Q: What does r²SCAN give for the (11-20) surface of TaWMo4Al2 in R-3m (6.6 Å film)?
A: The density of states within about 0.2 eV of the Fermi level is 0.960 states/eV per atom.

Q: What does optPBE-vdW give for an Al dopant on a Ge site (AlGe) (6-fold site) in monoclinic Ca3Mg4Ge4 in #12 (1-in-12 replacement) (remark: doubtful: it includes the strain energy of another functional's geometry)?
A: The substitution energy is 1.06 eV.

Q: What does GW (G₀W₀@PBE) give for a neutral Te-on-Zn antisite defect (TeZn) (site 6 of 7) in triclinic CdZn7SeTe7 in #1 (32 atoms/cell)?
A: The calculated widest gap near the Fermi level is 1.075 eV and the calculated gap between filled and empty levels is 1.075 eV.

Q: What does r²SCAN give for tetragonal Co4NiIn5 in #123?
A: The calculated band gap is 0.00 eV.

Task: estimate the DFT-LDA result for rhombohedral ordered Ta0.5Nb0.5C in #160.
Answer: density of states within about 0.4 eV of the Fermi level 0.347 states/eV per atom

Q: What does r²SCAN give for a Si dopant on a C site (SiC) in hexagonal Hf2ZnC in #194 (1-in-8 replacement)?
A: The density of states within about 0.4 eV of the Fermi level is 0.539 states/eV per atom.

Task: estimate the PET-OMat-S (machine-learned potential) result for a Si dopant on a C site (SiC) (site 1 of 2) in orthorhombic Hf4C3O in #65 (1-in-12 replacement).
Answer: substitution energy 3.98 eV

Task: estimate the r²SCAN result for a (010) slab of monoclinic Ag2AlTe3 in #9 (13.3 Å thick film).
Answer: surface energy 0.37 J/m2

Task: estimate the GW (G₀W₀@r²SCAN) result for Pb4SnGeBr12 in C2/m.
Answer: calculated band gap 3.08 eV

Q: What does PET-OMat-S (machine-learned potential) give for tetragonal Cs4K4Te3Se in #107?
A: The transverse speed of sound in a polycrystal is 1.170 km/s and the elastic Debye temperature is 108.1 K.

Q: What does r²SCAN+D3(BJ) give for bandylite (H4CuBO4Cl)?
A: The largest spin moment on one atom is 0.750 μB.

Q: What does SevenNet-l3i5+D3(BJ) (machine-learned potential) give for Sb substituting for Ti (site 3 of 3) in PbTi3O7 in P21/m (1 in 12)?
A: The substitution energy is 5.74 eV.

Task: estimate the r²SCAN result for trigonal RbScGeBr6 in #149 (remark: doubtful).
Answer: mean electron effective mass 7.96 m_e

Q: What does GGA-PBEsol give for a (100) slab of tetragonal MgLaRhSi2 in #119 (6.2 Å thick film)?
A: The density of states within about 0.2 eV of the Fermi level is 0.661 states/eV per atom.

Q: What does GGA-PBEsol give for a neutral missing Bi atom (VBi) in tetragonal Mg8Bi in #139 (72 atoms/cell)?
A: The density of states within about 0.4 eV of the Fermi level is 0.414 states/eV per atom.

Task: estimate the vdW-DF2 result for Al substituting for Ni in NiCl2 in P63mc (1 in 18).
Answer: calculated widest gap near the Fermi level 1.101 eV and calculated gap between filled and empty levels 0.000 eV
Measurements on undoped NiCl2 (R-3m) find a band gap of 4.7 eV.